* C6H12N2S2 [P2_1/c, no. 14]: r2SCAN+rVV10 elastic constant (C11) 20.4 GPa, elastic constant (C12) 11.6 GPa, elastic constant (C13) 12.4 GPa, elastic constant (C22) 20.6 GPa, elastic constant (C23) 6.7 GPa, elastic constant (C33) 32.5 GPa
* Sr4Pt3Ag [Pmm2]: DFT (r2SCAN) elastic constant (C44) 29.3 GPa, elastic constant (C55) 21.3 GPa, elastic constant (C66) 29.7 GPa
* La4Mg3In [R-3m, no. 166]: DFT (r2SCAN) elastic constant (C11) 77.2 GPa, elastic constant (C12) 21.5 GPa, elastic constant (C13) 12.8 GPa, elastic constant (C33) 84.8 GPa, elastic constant (C44) 18.2 GPa, elastic constant (C14) -13.1 GPa
* Ta4VFe3 [Pmmm]: DFT (r2SCAN) elastic constant (C44) 93.3 GPa, elastic constant (C55) 60.4 GPa, elastic constant (C66) 63.0 GPa
* ZrTeS4 [P2/m, no. 10]: r2SCAN+rVV10 elastic constant (C44) 9.0 GPa, elastic constant (C55) 10.5 GPa, elastic constant (C66) 49.6 GPa, elastic constant (C15) 4.4 GPa, elastic constant (C25) -4.2 GPa, elastic constant (C35) 0.0 GPa
* NiSiO3 [C2/c]: r2SCAN+U elastic constant (C46) -5.8 GPa
* Sc6Bi5Te [C2/m, no. 12]: r2SCAN+rVV10 elastic constant (C46) 17.8 GPa
* Pb3(PO4)2 [C2/c, no. 15]: DFT (r2SCAN) elastic constant (C46) -13.7 GPa
* CuPdAsS2 [Cmc2_1, no. 36]: DFT (r2SCAN) elastic constant (C11) 148 GPa, elastic constant (C12) 94.0 GPa, elastic constant (C13) 59.3 GPa, elastic constant (C22) 156 GPa, elastic constant (C23) 61.6 GPa, elastic constant (C33) 198 GPa
* Mn2TiO6 [P-31m, no. 162]: r2SCAN+U elastic constant (C11) 435 GPa, elastic constant (C12) 157 GPa, elastic constant (C13) 170 GPa, elastic constant (C33) 335 GPa, elastic constant (C44) 164 GPa, elastic constant (C15) 3.2 GPa
* In2GeSe4 [C2/m, no. 12]: r2SCAN+rVV10 elastic constant (C11) 78.8 GPa, elastic constant (C12) 39.1 GPa, elastic constant (C13) 36.2 GPa, elastic constant (C22) 92.8 GPa, elastic constant (C23) 24.9 GPa, elastic constant (C33) 103 GPa
* ZrS2I2 [P-1, no. 2]: r2SCAN+rVV10 elastic constant (C24) -0.4 GPa, elastic constant (C25) 1.2 GPa, elastic constant (C26) 5.4 GPa, elastic constant (C34) -1.0 GPa, elastic constant (C35) 1.2 GPa, elastic constant (C36) 0.9 GPa
* Pd2AgAl3 [P4/mmm]: DFT (r2SCAN) elastic constant (C11) 182 GPa, elastic constant (C12) 132 GPa, elastic constant (C13) 130 GPa, elastic constant (C33) 165 GPa, elastic constant (C44) 82.0 GPa, elastic constant (C66) 85.5 GPa
* LaMnAl11 [C2/m, no. 12]: DFT (r2SCAN) elastic constant (C44) 50.9 GPa, elastic constant (C55) 47.7 GPa, elastic constant (C66) 55.3 GPa, elastic constant (C15) 0.3 GPa, elastic constant (C25) -6.0 GPa, elastic constant (C35) 3.0 GPa
* Nd12Re5C15 [P-62m, no. 189]: DFT (r2SCAN) elastic constant (C11) 240 GPa, elastic constant (C12) 82.9 GPa, elastic constant (C13) 50.9 GPa, elastic constant (C33) 242 GPa, elastic constant (C44) 42.7 GPa
* CaRh6GeAs3 [P-6m2, no. 187]: DFT (r2SCAN) elastic constant (C11) 298 GPa, elastic constant (C12) 125 GPa, elastic constant (C13) 145 GPa, elastic constant (C33) 254 GPa, elastic constant (C44) 65.1 GPa